Calculated properties

crystal; space group; system; functional; result
CaAu7; Fm-3m, #225; Au_i^0 center, cell size N_atoms = 32; optB88-vdW; density of states within about 0.4 eV of the Fermi level 0.284 states/eV per atom
Mg5Sc3; Cmmm; Zr substituting for Sc (14-fold site), 1 in 12; DFT-HSE06; density of states within about 0.4 eV of the Fermi level 0.611 states/eV per atom
CoNiSi; Pnma, #62; -; TM; density of states within about 0.4 eV of the Fermi level 0.798 states/eV per atom
LiBaBi; P4/nmm, #129; (100)-oriented surface, 12.4 Å thin film; WC; computed smallest direct gap 0.861 eV